amorphous In-Zn-O with In:Zn = 1:3, Zn atom (bonded to 4 O; 3.71 Å from the defect) at an O vacancy with one H 3.2 Å away (charge -1; as H on metal; the missing O was bonded to 4 Zn; the metals nearest to the vacant site are Zn at 1.5 Å, Zn at 1.6 Å, Zn at 2.0 Å, Zn at 2.7 Å and Zn at 3.2 Å); HSE06 on r2SCAN geometries (remark: such values missed their lab check; a learned potential made the glass; it may ionize in a larger cell; metals trap two of the electrons, and in HSE06 such forms are almost never as stable as charge +1); ⁶⁷Zn quadrupole coupling constant (C_Q) -16.3 MHz
amorphous mixed oxide of indium, gallium and zinc in the atomic proportions 1:2:1, Zn atom (bonded to 4 O; 3.91 Å from the defect) at an O vacancy holding one H (charge +1; as H on metal; the missing O was bonded to 2 In and 1 Ga; nearest metals Ga at 1.9 Å, In at 2.3 Å, In at 2.3 Å, Zn at 3.0 Å and In at 3.7 Å); LAK on r2SCAN geometries (remark: such values missed their lab check; a learned potential made the glass); ⁶⁷Zn quadrupole coupling constant (C_Q) -14.4 MHz
amorphous Ga-Zn-O with Ga:Zn = 1:5, Zn atom (bonded to 4 O; 2.74 Å from the defect) at interstitial H (charge -1; as a hydroxyl; nearest metals Zn at 2.3 Å, Zn at 2.4 Å, Zn at 2.5 Å, Ga at 2.5 Å and Zn at 2.7 Å); LAK on r2SCAN geometries (remark: such values missed their lab check; a learned potential made the glass; metals trap two of the electrons, and in HSE06 such forms are almost never as stable as charge +1; includes a lasting rearrangement of the glass); ⁶⁷Zn quadrupole coupling constant (C_Q) 16.5 MHz
amorphous In-Ga-Zn oxide (In:Ga:Zn = 1:3:6), Zn atom (bonded to 4 O; 2.10 Å from the defect) at an O vacancy (charge +2; the missing O was bonded to 2 Ga and 2 Zn; nearest metals Zn at 2.1 Å, Ga at 2.5 Å, Zn at 2.5 Å, Ga at 3.3 Å and Ga at 3.3 Å); r²SCAN (remark: such values missed their lab check; a learned potential made the glass; includes a lasting rearrangement of the glass; the sign means little, as η is near 1); ⁶⁷Zn quadrupole coupling constant (C_Q) -23.5 MHz; ηQ 1
amorphous Ga-Zn-O with Ga:Zn = 1:2, Zn atom (bonded to 5 O; to 4 O without the defect; 2.71 Å from the defect) at interstitial H (charge +1; as a hydroxyl; nearest metals Ga at 2.4 Å, Zn at 2.5 Å, Zn at 2.5 Å, Zn at 2.7 Å and Zn at 2.7 Å); HSE06 on r2SCAN geometries (remark: such values missed their lab check; a learned potential made the glass; includes a lasting rearrangement of the glass; the sign means little, as η is near 1); ⁶⁷Zn quadrupole coupling constant (C_Q) -12.2 MHz
amorphous mixed oxide of indium, gallium and zinc in the atomic proportions 5:1:6, Zn atom (bonded to 4 O; to 5 O without the defect; 2.57 Å from the defect) at an O vacancy (charge 0; the missing O was bonded to 2 In and 2 Zn; nearest metals In at 1.8 Å, In at 1.9 Å, Zn at 2.0 Å, Zn at 2.6 Å and Ga at 3.7 Å); LAK on r2SCAN geometries (remark: such values missed their lab check; a learned potential made the glass); ⁶⁷Zn quadrupole coupling constant (C_Q) 14.1 MHz
amorphous mixed oxide of indium, gallium and zinc in the atomic proportions 1:4:1, Zn atom (bonded to 4 O; 2.57 Å from the defect) at interstitial H (charge -1; as a hydroxyl; nearest metals Ga at 2.4 Å, In at 2.4 Å, Ga at 2.5 Å, Zn at 2.6 Å and Ga at 2.7 Å); LAK on r2SCAN geometries (remark: such values missed their lab check; a learned potential made the glass; metals trap two of the electrons, and in HSE06 such forms are almost never as stable as charge +1); ⁶⁷Zn quadrupole coupling constant (C_Q) -16.2 MHz
amorphous In-Ga-Zn oxide (In:Ga:Zn = 1:1:2), Zn atom (bonded to 4 O; 2.84 Å from the defect) at an O vacancy with one H 3.4 Å away (charge -1; as H on metal; the missing O was bonded to 1 Ga and 3 Zn; the metals nearest to the vacant site are Zn at 1.5 Å, Ga at 1.6 Å, Zn at 2.8 Å, Zn at 3.3 Å and Zn at 3.4 Å); r²SCAN (remark: such values missed their lab check; a learned potential made the glass; metals trap two of the electrons, and in HSE06 such forms are almost never as stable as charge +1); ⁶⁷Zn quadrupole coupling constant (C_Q) 18.4 MHz; ηQ 0.17
amorphous mixed oxide of indium, gallium and zinc in the atomic proportions 2:1:2, Zn atom (neighbours O at 1.87, 1.94 and 2.01 Å; H at 1.62 Å; nearest metal Zn at 2.70 Å; 1.62 Å from the defect) at an O vacancy holding two H (charge 0; as two H on metals; the missing O was bonded to 2 In and 1 Zn; nearest metals Zn at 2.0 Å, In at 2.1 Å, Zn at 2.9 Å, In at 3.1 Å and Zn at 3.4 Å); HSE06 on r2SCAN geometries (remark: such values missed their lab check; a learned potential made the glass; includes a lasting rearrangement of the glass); ⁶⁷Zn quadrupole coupling constant (C_Q) 12.7 MHz; ηQ 0.23
amorphous mixed oxide of indium, gallium and zinc in the atomic proportions 1:3:2, Zn atom (bonded to 3 O; to 4 O without the defect; 1.78 Å from the defect) at an O vacancy (charge 0; the missing O was bonded to 1 In, 1 Ga and 2 Zn; nearest metals In at 1.5 Å, Zn at 1.8 Å, Ga at 2.0 Å, Zn at 2.5 Å and Ga at 3.6 Å); LAK on r2SCAN geometries (remark: such values missed their lab check; a learned potential made the glass); ⁶⁷Zn quadrupole coupling constant (C_Q) -13.3 MHz
amorphous Ga-Zn oxide (Ga:Zn = 1:1), Zn atom (neighbours O at 1.95, 1.97, 2.00 and 2.04 Å; nearest metal Ga at 3.04 Å; 2.01 Å from the defect) at an O vacancy (charge +2; the missing O was bonded to 2 Ga and 1 Zn; nearest metals Ga at 1.6 Å, Ga at 2.0 Å, Zn at 2.0 Å, Zn at 3.0 Å and Zn at 3.4 Å); LAK on r2SCAN geometries (remark: such values missed their lab check; a learned potential made the glass; includes a lasting rearrangement of the glass); ⁶⁷Zn quadrupole coupling constant (C_Q) -17.1 MHz; ηQ 0.26
amorphous In-Zn oxide (In:Zn = 1:2), Zn atom (bonded to 4 O at 1.87 to 2.13 Å), defect-free, quenched sample 6; LAK on r2SCAN geometries (remark: such values missed their lab check; a learned potential made the glass); ⁶⁷Zn quadrupole coupling constant (C_Q) -26.6 MHz
amorphous InGaZnO4 (cooled at 270 K/ps), Zn atom (with a share of the trapped electrons; neighbours O at 1.90, 1.96 and 2.00 Å; nearest metal Ga at 2.53 Å; 1.83 Å from the defect) at an O vacancy with one H 2.1 Å away (charge -1; as H on metal; the missing O was bonded to 1 Ga and 3 Zn; the metals nearest to the vacant site are Ga at 1.7 Å, Zn at 1.8 Å, Zn at 2.0 Å, Zn at 2.6 Å and Zn at 2.7 Å); LAK on r2SCAN geometries (remark: such values missed their lab check; a learned potential made the glass; it may ionize in a larger cell; metals trap two of the electrons, and in HSE06 such forms are almost never as stable as charge +1; includes a lasting rearrangement of the glass); ⁶⁷Zn quadrupole coupling constant (C_Q) 21.8 MHz; ηQ 0.74
amorphous In-Zn-O with In:Zn = 1:5, Zn atom (with a share of the trapped electrons; neighbours O at 2.01, 2.01 and 2.04 Å; nearest metal Zn at 2.60 Å; 1.99 Å from the defect) at an O vacancy (charge 0; the missing O was bonded to 1 In and 3 Zn; nearest metals Zn at 1.7 Å, Zn at 1.9 Å, Zn at 2.0 Å, In at 2.6 Å and Zn at 3.1 Å); LAK on r2SCAN geometries (remark: such values missed their lab check; a learned potential made the glass; it may ionize in a larger cell); ⁶⁷Zn quadrupole coupling constant (C_Q) 12.5 MHz; ηQ 0.33
amorphous In-Zn-O with In:Zn = 2:1, Zn atom (bonded to 4 O; 3.76 Å from the defect) at interstitial H (charge -1; as H on metal; nearest metals In at 1.8 Å, In at 1.9 Å, Zn at 2.9 Å, In at 3.0 Å and In at 3.2 Å); LAK on r2SCAN geometries (remark: such values missed their lab check; a learned potential made the glass; usually not the lowest form at this charge); ⁶⁷Zn quadrupole coupling constant (C_Q) 19.1 MHz
amorphous mixed oxide of indium, gallium and zinc in the atomic proportions 2:1:3, Zn atom (with a share of the trapped electrons; neighbours O at 1.95, 2.04 and 2.11 Å; nearest metal In at 2.71 Å; 4.38 Å from the defect) at an O vacancy holding one H (charge -1; as H on metal; the missing O was bonded to 2 In and 1 Ga; nearest metals Ga at 2.0 Å, In at 2.4 Å, In at 2.4 Å, Zn at 3.1 Å and Ga at 3.1 Å); LAK on r2SCAN geometries (remark: such values missed their lab check; a learned potential made the glass; it may ionize in a larger cell; metals trap two of the electrons, and in HSE06 such forms are almost never as stable as charge +1; includes a lasting rearrangement of the glass; the sign means little, as η is near 1); ⁶⁷Zn quadrupole coupling constant (C_Q) 16.1 MHz; ηQ 0.96
amorphous In-Zn oxide (In:Zn = 1:1), Zn atom (bonded to 4 O; 3.53 Å from the defect) at an O vacancy holding one H (charge +1; as H on metal; the missing O was bonded to 1 In and 2 Zn; nearest metals Zn at 1.8 Å, Zn at 1.9 Å, In at 2.4 Å, In at 3.4 Å and Zn at 3.5 Å); LAK on r2SCAN geometries (remark: such values missed their lab check; a learned potential made the glass); ⁶⁷Zn quadrupole coupling constant (C_Q) 11.8 MHz
amorphous In-Zn-O with In:Zn = 5:1, Zn atom (bonded to 4 O; 2.39 Å from the defect) (the lower in coupling of 2 such) at interstitial H (charge -1; as a hydroxyl; nearest metals Zn at 2.4 Å, Zn at 2.4 Å, Zn at 2.5 Å, In at 2.5 Å and In at 3.1 Å); HSE06 on r2SCAN geometries (remark: such values missed their lab check; a learned potential made the glass; metals trap two of the electrons, and in HSE06 such forms are almost never as stable as charge +1; includes a lasting rearrangement of the glass); ⁶⁷Zn quadrupole coupling constant (C_Q) -19.0 MHz
amorphous Ga-Zn-O with Ga:Zn = 5:1, Zn atom (bonded to 4 O; 2.52 Å from the defect) at interstitial H (charge -1; as a hydroxyl; nearest metals Ga at 2.5 Å, Zn at 2.5 Å, Ga at 2.6 Å, Ga at 2.7 Å and Ga at 2.9 Å); LAK on r2SCAN geometries (remark: such values missed their lab check; a learned potential made the glass; metals trap two of the electrons); ⁶⁷Zn quadrupole coupling constant (C_Q) 19.4 MHz
amorphous Ga-Zn-O with Ga:Zn = 2:1, Zn atom (with a share of the trapped electrons; neighbours O at 1.91, 1.93 and 2.45 Å; nearest metal Ga at 2.39 Å; 2.9 Å from the defect) at interstitial H (charge -1; as a hydroxyl; nearest metals Ga at 2.5 Å, Zn at 2.6 Å, Ga at 2.7 Å, Zn at 2.7 Å and Zn at 2.9 Å); LAK on r2SCAN geometries (remark: such values missed their lab check; a learned potential made the glass; metals trap two of the electrons; includes a lasting rearrangement of the glass); ⁶⁷Zn quadrupole coupling constant (C_Q) 45.0 MHz; ηQ 0.30
amorphous mixed oxide of indium, gallium and zinc in the atomic proportions 3:1:2, Zn atom (bonded to 4 O; 2.72 Å from the defect) at an O vacancy (charge 0; the missing O was bonded to 2 In, 1 Ga and 1 Zn; nearest metals In at 1.7 Å, Ga at 1.8 Å, In at 2.7 Å, Zn at 2.7 Å and Ga at 3.6 Å); HSE06 on r2SCAN geometries (remark: such values missed their lab check; a learned potential made the glass); ⁶⁷Zn quadrupole coupling constant (C_Q) -24.1 MHz
amorphous mixed oxide of indium, gallium and zinc in the atomic proportions 4:2:3, Zn atom (bonded to 4 O; 4.00 Å from the defect) at interstitial H (charge +1; as a hydroxyl; nearest metals In at 2.6 Å, In at 2.7 Å, In at 2.8 Å, In at 2.9 Å and Ga at 3.1 Å); HSE06 on r2SCAN geometries (remark: such values missed their lab check; a learned potential made the glass); ⁶⁷Zn quadrupole coupling constant (C_Q) 32.5 MHz
amorphous In-Ga-Zn oxide (In:Ga:Zn = 3:1:1), Zn atom (bonded to 5 O; 2.41 Å from the defect) at interstitial H (charge +1; as a hydroxyl; nearest metals Ga at 2.4 Å, Zn at 2.4 Å, Zn at 2.7 Å, In at 3.0 Å and In at 3.2 Å); HSE06 on r2SCAN geometries (remark: such values missed their lab check; a learned potential made the glass); ⁶⁷Zn quadrupole coupling constant (C_Q) 10.4 MHz
amorphous In-Ga-Zn oxide (In:Ga:Zn = 1:1:4), Zn atom (bonded to 4 O at 1.95 to 1.96 Å), defect-free, quenched sample 5; r2SCAN with semicore states (remark: such values missed their lab check; a learned potential made the glass); ⁶⁷Zn quadrupole coupling constant (C_Q) -13.4 MHz
amorphous mixed oxide of indium, gallium and zinc in the atomic proportions 5:1:3, Zn atom (bonded to 4 O at 1.91 to 2.02 Å), defect-free, quenched sample 5; LAK on r2SCAN geometries (remark: such values missed their lab check; a learned potential made the glass); ⁶⁷Zn quadrupole coupling constant (C_Q) 10.1 MHz